First-principles data

1. individual Na atom on the (111) surface of Ag: transition-state theory on r2SCAN+rVV10 (remark: this method missed its lab check on barriers; only a scale, as the barrier is under 3 kT) rate per path of hopping in the easiest direction (25 °C) 6.7e+11 s⁻¹, rate per path of hopping in the easiest direction (100 °C) 7.4e+11 s⁻¹, rate per path of hopping in the easiest direction (250 °C) 8.2e+11 s⁻¹, rate per path of hopping in the easiest direction (400 °C) 8.7e+11 s⁻¹
2. (101)-oriented α-cristobalite SiO2 with a single-silanol surface concentration of 4.9 × 10¹⁴ cm⁻², Si atom (in C6H18ClInSbSi2; bonded to 3 C and Sb; one of 2 alike) of the adsorbed product of the step O-InCl2* + Sb(SiMe3)3 → O-InCl(Sb(SiMe3)2)* + SiMe3Cl (earlier: InCl3 monomer binds at O-H and loses Cl as HCl), adsorbed at an areal density of 0.61/nm²: HSE06 ΔSCF on r2SCAN+rVV10 geometries (remark: not checked against measurements; the product may have lower forms; less sure, as electrons probably drifted into a level that the hole pulls down) core-level Si 2p3/2 binding-energy shift (relative to Si bonded to 3 C and Sb in gaseous Sb(SiMe3)3) 0.31 eV
3. La/Mo co-substituted HfO2 (monoclinic, P21/c) with cation fractions of 12.5% and 6.25%, respectively, cell and ions relaxed to zero stress, single Hf26La4Mo2O64 SQS cell: r2SCAN+rVV10 (remark: not checked against measurements; the monoclinic phase is strongly distorted) mean optical permittivity 4.73
4. zinc-blende gallium(III) arsenide, gallium vacancy defect complexed with tin substituting for gallium, charge -1, spin 1/2, about C1 symmetry, nucleus: As with 4 Ga at 2.45 to 2.48 Å, 4.07 Å from the atom with the most spin, the lower in isotropic coupling's size of 2 such: DD-PBE0 on HSE06 geometries (remark: probably depends on the cell's size; sensitive to the k-mesh; rough, as it's sensitive to the k-mesh) quadrupole coupling eQVzz/h of ⁷⁵As 8.35 MHz
5. MoO2Br2* dissociation to MoOBr2* + O* on CO/Mo(321) with 7.2 CO species/nm², 1.11 nm² of surface per periodic cell: RPBE//rev-vdW-DF2 (remark: the layer rearranges into a higher form than its reference, and a lower one may exist; it may split as it lands) activation barrier from the adsorbed reactant 0.66 eV
6. HfZrO4 (Pc), F on O's site next to Ta on Hf's site, polar orthorhombic phase, Hf and Zr in alternate (001) planes, charge -1, spin 1/2, on the O site with 2 Hf and 2 Zr at a mean 2.19 Å, about C1 symmetry, nucleus: Hf with 7 O at 2.09 to 2.29 Å, 3.32 Å from the atom with the most spin: DFT-HSE06 (remark: hardly checked against measurements for such a metal; this charge is never the stable one; the isotropic part lacks core polarization) isotropic ¹⁷⁷Hf hyperfine coupling a -8.32 MHz, axial ¹⁷⁷Hf hyperfine coupling b (A∥ = a + 2b) 1.67 MHz
7. monoclinic hafnia (P2_1/c), yttrium substituting for hafnium complexed with tin substituting for hafnium, q = 0, S = 1/2, approximately C1 symmetry: DFT-HSE06 net spin on all the Hf atoms -0.03 electrons, net spin on all the O atoms 1.02 electrons, net spin on all the Sn atoms -0.01 electrons, net spin on all the Y atoms 0.01 electrons
8. beta-gallium(III) oxide (C2/m), gallium vacancy defect complexed with sulfur substituting for oxygen, charge 0, spin 1/2, on the Ga site with 4 O at a mean 1.84 Å and the O site with 3 Ga at a mean 1.87 Å, about C1 symmetry, nucleus: Ga with 6 O at 1.92 to 2.13 Å, 3.63 Å from the atom with the most spin: r2SCAN on HSE06 geometries (remark: a lower, rearranged state exists; the isotropic part lacks core polarization; in a test radical the isotropic part was over 25% off the all-electron value) isotropic ⁶⁹Ga hyperfine coupling a -21.3 MHz, axial ⁶⁹Ga hyperfine coupling b (A∥ = a + 2b) 1.01 MHz